Computed values

1. amorphous InGaZnO4 (cooled at 270 K/ps), Ga atom (with a share of the trapped electrons; neighbours O at 1.83, 1.84 and 1.91 Å; nearest metal Ga at 2.45 Å; 1.44 Å from the defect) at an O vacancy (charge 0; the missing O was bonded to 1 In and 2 Ga; nearest metals Ga at 1.4 Å, Ga at 1.5 Å, In at 2.3 Å, In at 3.3 Å and In at 3.7 Å): r2SCAN (remark: not checked against measurements; a learned potential made the glass; includes a lasting rearrangement of the glass; with the core hole its sign may differ) initial-state chemical shift of the Ga 1s binding energy from its mean in the defect-free film 0.08 eV, change in the atom's initial-state Ga 1s binding energy on introducing the defect 0.39 eV